According to LAK on r2SCAN geometries, an O atom (bonded to 3 In and 1 Zn; 2.97 Å from the defect) at an O vacancy holding one H (charge -1; as H on metal; the missing O was bonded to 1 In, 1 Ga and 2 Zn; nearest metals Zn at 1.6 Å, In at 2.0 Å, In at 2.2 Å, Zn at 2.3 Å and Ga at 3.0 Å) in amorphous 4:2:3 indium-gallium-zinc oxide (remark: such values missed their lab check; a learned potential made the glass; it may ionize in a larger cell; metals trap two of the electrons, and in HSE06 such forms are almost never as stable as charge +1) has a ¹⁷O quadrupole coupling constant (C_Q) of 2.70 MHz.
At the HSE06 on r2SCAN geometries level, an O atom (bonded to 1 In, 1 Ga and 2 Zn at 1.85 to 2.33 Å) in amorphous 5:1:6 indium-gallium-zinc oxide (defect-free, quenched sample 3) (remark: such values missed their lab check; a learned potential made the glass) shows a ¹⁷O quadrupole coupling constant (C_Q) of -2.37 MHz.
According to HSE06 on r2SCAN geometries, an O atom (bonded to 1 In, 1 Ga and 1 Zn; 2.95 Å from the defect) at interstitial H (charge +1; as a hydroxyl; nearest metals Zn at 2.3 Å, Zn at 2.4 Å, Zn at 2.5 Å, In at 2.5 Å and In at 2.7 Å) in amorphous InGaZnO4 (remark: such values missed their lab check; a learned potential made the glass) has a ¹⁷O quadrupole coupling constant (C_Q) of 4.56 MHz.
At the r2SCAN level, an O atom (bonded to 3 In and 1 Zn; 3.86 Å from the defect) at interstitial H (charge -1; as H on metal; nearest metals In at 1.7 Å, In at 2.1 Å, In at 3.1 Å, Ga at 3.2 Å and Ga at 3.4 Å) in amorphous 4:1:1 indium-gallium-zinc oxide (remark: such values missed their lab check; a learned potential made the glass; usually not the lowest form at this charge) shows a ¹⁷O quadrupole coupling constant (C_Q) of 2.87 MHz and a η_Q of 0.25.
According to LAK on r2SCAN geometries, an O atom (bonded to 2 In, 1 Ga and 1 Zn; 2.76 Å from the defect) at interstitial H (charge -1; as H on metal; nearest metals Zn at 1.7 Å, Ga at 1.9 Å, Zn at 2.6 Å, Ga at 2.9 Å and In at 3.0 Å) in amorphous 1:2:1 indium-gallium-zinc oxide (remark: such values missed their lab check; a learned potential made the glass; usually not the lowest form at this charge; includes a lasting rearrangement of the glass) has a ¹⁷O quadrupole coupling constant (C_Q) of -1.92 MHz.
According to r2SCAN, an O atom (bonded to 1 In and 2 Ga; 2.66 Å from the defect) at interstitial H (charge +1; as a hydroxyl; nearest metals Ga at 2.3 Å, Zn at 2.6 Å, Ga at 2.9 Å, In at 3.1 Å and Ga at 3.2 Å) in amorphous 2:2:1 indium-gallium-zinc oxide (remark: such values missed their lab check; a learned potential made the glass; includes a lasting rearrangement of the glass) has a ¹⁷O quadrupole coupling constant (C_Q) of 4.71 MHz and a η_Q of 0.28.
At the r2SCAN level, an O atom (bonded to 3 In and 1 Ga; 2.67 Å from the defect) at an O vacancy holding one H (charge -1; as H on metal; the missing O was bonded to 3 In and 1 Ga; nearest metals Ga at 1.3 Å, In at 1.7 Å, In at 2.6 Å, In at 2.6 Å and In at 3.7 Å) in amorphous In-Ga mixed oxide with a molar In-to-Ga ratio of 3:1 (remark: such values missed their lab check; a learned potential made the glass; metals trap two of the electrons, and in HSE06 such forms are almost never as stable as charge +1) shows a ¹⁷O quadrupole coupling constant (C_Q) of 3.28 MHz and a η_Q of 0.34.
At the r2SCAN level, an O atom (bonded to 2 Ga and 1 Zn at 1.86 to 1.98 Å) (the lower in coupling of 2 such) in amorphous 1:3:2 indium-gallium-zinc oxide (defect-free, quenched sample 4) (remark: such values missed their lab check; a learned potential made the glass) shows a ¹⁷O quadrupole coupling constant (C_Q) of 3.69 MHz and a η_Q of 0.69.
At the LAK on r2SCAN geometries level, an O atom (bonded to 3 In and 1 Ga; 3.78 Å from the defect) at interstitial H (charge +1; as a hydroxyl; nearest metals In at 2.5 Å, Ga at 2.6 Å, In at 2.7 Å, In at 2.7 Å and In at 2.8 Å) in amorphous 3:1:1 indium-gallium-zinc oxide (remark: such values missed their lab check; a learned potential made the glass) shows a ¹⁷O quadrupole coupling constant (C_Q) of -1.29 MHz.
According to LAK on r2SCAN geometries, an O atom (bonded to 1 Ga and 2 Zn at 1.81 to 1.94 Å) in amorphous Ga-Zn mixed oxide with a molar Ga-to-Zn ratio of 2:1 (defect-free, quenched sample 1) (remark: such values missed their lab check; a learned potential made the glass) has a ¹⁷O quadrupole coupling constant (C_Q) of 4.75 MHz.
At the HSE06 on r2SCAN geometries level, an O atom (bonded to 1 Ga and 2 Zn; 3.45 Å from the defect) at an O vacancy (charge +2; the missing O was bonded to 1 Ga and 3 Zn; nearest metals Ga at 2.5 Å, Zn at 2.6 Å, Zn at 2.7 Å, Zn at 2.8 Å and Ga at 3.6 Å) in amorphous Ga-Zn mixed oxide with a molar Ga-to-Zn ratio of 1:1 (remark: such values missed their lab check; a learned potential made the glass; includes a lasting rearrangement of the glass; the sign means little, as η is near 1) shows a ¹⁷O quadrupole coupling constant (C_Q) of -4.01 MHz.
At the LAK on r2SCAN geometries level, an O atom (bonded to 3 Ga; 3.78 Å from the defect) at interstitial H (charge +1; as a hydroxyl; nearest metals Ga at 2.4 Å, In at 2.6 Å, In at 2.9 Å, Zn at 3.0 Å and Ga at 3.1 Å) in amorphous 2:3:1 indium-gallium-zinc oxide (remark: such values missed their lab check; a learned potential made the glass; includes a lasting rearrangement of the glass) shows a ¹⁷O quadrupole coupling constant (C_Q) of 5.48 MHz.